{"formula": "α-cristobalite SiO2(101) with 4.9 single silanols per nm²", "case": "C atom (in a molecule with no bond to the surface; bonded to 2 H, C and S; one of 2 alike) of intact adsorbed Et2S, coverage 0.61 per nm²", "xc": "r2SCAN on r2SCAN+rVV10 geometries", "Bader charge of C (ground state) [e]": -0.11, "Bader charge of C (with the core hole, counting its charge) [e]": -1.10, "adsorbate's gain of Bader electrons with the core hole (which overstates the charge transfer)": 0.06, "range of the initial-state C 1s shifts over the like atoms (highest less lowest) [eV]": 0.06}